Crystal, Space group, System, Theory, Remark, EA [eV], experimental value
In2ZrI6, R-3, "freestanding sheet, 4 monolayers", DFT-LDA, -, 4.3, -
Al2B2N3As, Cm, "(010) surface, slab thickness = 5.3 Å", HSE12s+SOC, doubtful: this k-mesh is coarse for a metal, 3.5, -
VOF2, Imm2, "freestanding sheet, 3 monolayers", BEEF-vdW, -, 6.1, -
ZrSnO4, I-4m2, "(100) surface, slab thickness = 4.0 Å", r²SCAN, -, 4.6, -
In2Sb4Se4Te5, Cm, "freestanding sheet, 2 monolayers", optB86b-vdW, -, 5.0, -
V2O5, P21/c, "freestanding sheet, 2 monolayers", r2SCAN+rVV10, -, 6.4, V2O5 (Pmmn): electron affinity 6.46 eV
MgCd2Hg2S5, I-4m2, "(100) surface, slab thickness = 6.2 Å", HISS+SOC, -, 3.9, -
KAuI4, P21/c, "(001) surface, slab thickness = 13.5 Å", HSE, -, 4.8, -